Computed values

| crystal | symmetry | case | functional | remark | segregation energy per Sb atom from the bulk to the relaxed fracture surface (negative for an embrittler) [eV] | relative shift of the relaxed separation work from the pure-crystal value [%] | relaxed cleavage energy (sum over both faces) [J/m²] |
|---|---|---|---|---|---|---|---|
| cubic elemental silicon | Fd-3m, No. 227 | decohesion at a (100) layer of antimony atoms substituting for silicon, antimony sheet concentration 1.69/nm², equivalent to 1 in every 4 primitive planar cells, neutral supercell, split at an interlayer distance of 1.36 Å | HSE06 on r2SCAN geometries | not checked against measurements | -2.10 | -19.8 | 2.30 |